Task: estimate the HSE06 result for GaNi2Mg in No. 123.
Answer: min. optical phonon freq. at Γ (imag. as negative) 152.4 cm-1

Task: estimate the AM05 result for Hf4AgGa in I422.
Answer: mean atomic volume 19.5 Å^3/atom

Q: What does r²SCAN+rVV10 give for Co2AgAl3 in P4/mmm?
A: The E_f is -0.35 eV per atom.

Q: What does PET-MAD-S 1.6 (machine-learned potential) give for CuPtMg2 in No. 123 (remark: doubtful: it relaxed to a cell whose proportions differ from the given one's by over 8%)?
A: The E_f is -0.52 eV per atom.

Task: estimate the PBEsol result for SeO2 in P212121 (remark: without LO-TO splitting).
Answer: highest Γ-point phonon frequency 912 cm-1

Q: What does r²SCAN give for cesium tellurate in No. 139?
A: The min. optical phonon freq. at Γ (imag. as negative) is 79.01 cm-1, the lattice thermal conductivity at 300 K, averaged over x, y and z is 3.278 W/(m K), the lattice thermal conductivity perpendicular to the c axis at 300 K is 4.510 W/(m K), the κL along the c axis at 300 K is 0.815 W/(m K) and the orientation-averaged phonon thermal conductivity at 300 K for isotopically pure material is 3.287 W/(m K).

Q: What does PET-OMat-S (machine-learned potential) give for VZrTa10 in No. 12?
A: The E_f is 0.07 eV per atom.

Task: estimate the SevenNet-l3i5 (machine-learned potential) result for CdZnMg2Te4 in No. 6 (-2.4% isotropic strain within the (001) plane).
Answer: strain energy 6.610 meV/atom and half-trace of the in-plane stress tensor (compression negative) -1.316 GPa

Task: estimate the vdW-DF3-opt1 result for AlZn3 in No. 2.
Answer: mean density of states in a window of roughly ±0.4 eV centred on EF 0.285 states/eV per atom

Q: What does PBEsol give for ZrLiNO in No. 187 (remark: doubtful: two programs disagree under PBEsol)?
A: The lattice thermal conductivity at 300 K, averaged over x, y and z is 26.16 W/(m K), the lattice thermal conductivity perpendicular to the c axis at 300 K is 20.12 W/(m K), the κL along the c axis at 300 K is 38.23 W/(m K) and the orientation-averaged phonon thermal conductivity at 300 K for isotopically pure material is 26.78 W/(m K).

Q: What does r²SCAN give for m-lanthanum niobate (-0.8% uniaxial deformation along [001])?
A: The strain energy is 0.258 meV/atom and the axial stress under uniaxial loading (tensile positive) is -0.742 GPa.

Q: What does LDA give for A15 AuTi3?
A: The E_f is -0.45 eV per atom.

Q: What does r²SCAN give for CdHg3SeTe3 in R3m (remark: without LO-TO splitting)?
A: The highest Γ-point phonon frequency is 165 cm-1.

Q: What does r²SCAN give for TiIrCu in Cmcm?
A: The mean atomic volume is 14.0 Å^3/atom.

Q: What does LAK give for Sc2BiAs in R-3m?
A: The mean density of states in a window of roughly ±0.2 eV centred on EF is 0.191 states/eV per atom and the average electron speed at the Fermi level is 6.167 10⁵ m/s.

Task: estimate the HSE06 result for Au4HfSi in No. 65 (with the lattice vectors of HfAu4Ga).
Answer: mean density of states in a window of roughly ±0.2 eV centred on EF 0.164 states/eV per atom

Task: estimate the PBEsol result for ZnCu3V2 in No. 123.
Answer: min. optical phonon freq. at Γ (imag. as negative) 101.3 cm-1, phonon resistivity ρph perpendicular to c at T = 300 K 16.01 μΩ-cm, e-ph resistivity at 300 K (I ∥ c) 37.93 μΩ-cm, λ 0.592 and average distance an electron travels between collisions at 300 K 4.314 nm

Q: What does PBEsol give for ZnCu3 in No. 123?
A: The mean atomic volume is 11.8 Å^3/atom.

Task: estimate the SevenNet-l3i5 (machine-learned potential) result for Mn2As3P5 in No. 1.
Answer: E_f -0.27 eV per atom

Q: What does HSE06+D3 give for HHgCl3 in No. 2?
A: The calculated bandgap energy is 4.59 eV.

Task: estimate the HSE06 result for half-Heusler SnRhNb.
Answer: calculated lowest direct band-gap energy E_dir 1.568 eV

Task: estimate the PBEsol result for Cd3STe2 in Imm2 (-3% biaxial strain in the (001) plane, other dimensions held).
Answer: calculated bandgap energy 0.57 eV

Q: What does LDA give for RhFe2Ta in No. 139 (with the lattice vectors of CrFe2Rh)?
A: The mean density of states in a window of roughly ±0.2 eV centred on EF is 1.177 states/eV per atom, the average electron speed at the Fermi level is 3.112 10⁵ m/s and the largest single-site spin moment (m_max) is 0.001 μ_B.

Q: What does optB88-vdW+SOC give for FeCaSrBaSe6 in No. 216?
A: The mean density of states in a window of roughly ±0.2 eV centred on EF is 0.893 states/eV per atom, the largest single-site spin moment (m_max) is 1.961 μ_B and the maximum absolute local orbital moment is 0.124 μ_B.

Q: What does PBEsol give for MoW2Co in Ama2?
A: The mean atomic volume is 14.3 Å^3/atom.

Q: What does mBEEF give for Be2KCsBr6 in No. 8 (+1.5% isotropic strain within the (100) plane)?
A: The mean atomic volume is 34.4 Å^3/atom.

Task: estimate the optB88-vdW result for PbSnTe2 in R3m (-1.2% uniaxial strain along [1-100]).
Answer: strain energy 0.560 meV/atom and axial stress under uniaxial loading (tensile positive) -0.420 GPa

Q: What does PBEsol give for Li2TlAlSe2S2 in C2 (remark: without LO-TO splitting)?
A: The highest Γ-point phonon frequency is 445 cm-1.

Task: estimate the HSE06 result for Heusler ScCu2In in Fm-3m (-2% biaxial strain in the (001) plane).
Answer: min. optical phonon freq. at Γ (imag. as negative) 121.4 cm-1

Q: What does r²SCAN give for GaIn3As3Sb in No. 25?
A: The E_f is -0.33 eV per atom.

Q: What does PET-MAD-S 1.6 (machine-learned potential) give for K2TiO3 in Imm2?
A: The mean atomic volume is 15.6 Å^3/atom.

Q: What does r²SCAN give for Co2ZrP2 in No. 164 (pressure: 3 GPa)?
A: The mean density of states in a window of roughly ±0.2 eV centred on EF is 0.800 states/eV per atom.